Simulation summary

HfMoTiN3 in Imm2, +2% biaxial strain in the (001) plane by GGA-PBE -> longest distance from Mo to its first shell of neighbours 2.307 Å, strain normal to the (001) plane -1.794 %
W3MoS8 in Imm2, -1% biaxial strain in the (010) plane by PBE+D3(BJ) -> longest distance from Mo to its first shell of neighbours 2.400 Å, strain normal to the (010) plane 0.336 %
WMoO6 in Pmm2, +2% biaxial strain in the (010) plane by GGA-PBEsol -> longest distance from Mo to its first shell of neighbours 1.934 Å, strain normal to the (010) plane -0.709 %
W3MoSe8 in Pmm2, -1.6% uniaxial strain along [100] by rev-vdW-DF2 -> longest distance from Mo to its first shell of neighbours 2.549 Å, mean transverse strain 0.297 %
ZrMo3Te8 in Pm, +1.2% uniaxial strain along [001] by rVV10 -> longest distance from Mo to its first shell of neighbours 3.109 Å, mean transverse strain -0.273 %
Co2WMoO8 in P2, -3.6% uniaxial strain along [100] by GGA-PBE -> longest distance from Mo to its first shell of neighbours 2.158 Å, mean transverse strain 1.131 %
Mo2VReS8 in Pmm2, -1.2% biaxial strain in the (010) plane by r²SCAN+D3(BJ) -> longest distance from Mo to its first shell of neighbours 2.412 Å, strain normal to the (010) plane 0.360 %
WMo in Cmme by GGA-PBE -> longest distance from Mo to its first shell of neighbours 2.747 Å
W2Mo2SeTe7 in Pm, -2% biaxial strain in the (001) plane by PBE+D3(BJ) -> longest distance from Mo to its first shell of neighbours 2.801 Å, strain normal to the (001) plane 2.813 %
NbWMoS6 in Cm, -1.5% biaxial strain in the (010) plane by r²SCAN+D3(BJ) -> longest distance from Mo to its first shell of neighbours 2.414 Å, strain normal to the (010) plane 0.459 %
HfW3Mo2N6 in C2/m, at 2 GPa by GGA-PBE -> longest distance from Mo to its first shell of neighbours 2.271 Å, change in volume -0.584 %
molybdenum trioxide, 2D slab, +1% uniaxial strain in its plane, at right angles to a shortest lattice vector by GGA-PBE (remark: doubtful) -> longest distance from Mo to its first shell of neighbours 2.235 Å